Computed values

Si substituting for Co at the Σ5 (310)[001] symmetric tilt grain boundary in fluorite CoSi2 (1.12 solute atoms per nm²) was studied in DFT (r2SCAN) (remark: a lower structure may exist), where its minimum Si-Co distance equals 2.35 angstrom, its shortest silicon-silicon distance equals 2.39 angstrom, its Bader charge of the Si solute equals 0.24 e and its expansion normal to the boundary relative to the clean boundary equals 0.02 angstrom.